First-principles data

formula; symmetry; method; remark; result
tetragonal Ni3Si; I4/mmm, #139; GGA-PBEsol; -; "density of states within about 0.2 eV of the Fermi energy 0.645 states/eV per atom; mean carrier speed at the Fermi energy 3.586 10⁵ m/s; ħω_p (directional average) 5.240 eV; ab-plane unscreened plasma frequency 4.332 eV; ħω_p,c 6.696 eV; orientation-averaged ρλ product 8.503 10⁻¹⁶ Ω m²"
rhombohedral Sc2Co3Pt; R-3m, #166; LDA; -; net spin moment 0.47 μ_B/atom
tetragonal Sr2Mn3As2O2; I-4m2, #119; GGA-PBEsol; -; average volume per atom 16.2 Å3/atom
orthorhombic Zr4CN3; Pmmm, #47; GGA-PBEsol; -; Debye temperature from elastic constants 699.0 K
monoclinic CrAuSe4; P2/m, #10; LDA; -; net spin moment 0.00 μ_B/atom
Ta2W3Ti4; P-3m1; MACE-MPA-0 (machine-learned potential); -; bulk modulus B0 149 GPa
Ge3S2Se2Te2; P3m1; vdW-DF3-opt1; -; heat of formation -0.12 eV per atom
SnGe2SeTe2; P3m1; rVV10; -; bulk modulus B0 34 GPa
monoclinic Ca2Au2Ag2Si3Ge; C2, #5; LDA; doubtful: it includes the strain energy of another functional's geometry; mixing energy relative to CaAuAgGe2 and CaAuAgSi2 in the I-4m2 structure -0.692 meV/atom
NaRhS2; P-3m1; r2SCAN+D3(BJ)-ATM; -; theoretical bandgap 1.23 eV
cubic AgCuAl6; Fm-3m, #225; EAM (force field); without LO-TO splitting; maximum zone-center phonon frequency (no LO-TO splitting) 319 cm^-1
monoclinic Cu2HfSe3; P2_1/m, #11; PET-OMat-S (machine-learned potential); -; "lowest zone-centre optic mode frequency (negative when imaginary) 40.86 cm^-1; mean κ_lat (T = 300 K) 0.919 W/(m·K); isotropic average of the lattice thermal conductivity tensor at 300 K in the absence of isotopic disorder 0.922 W/(m·K)"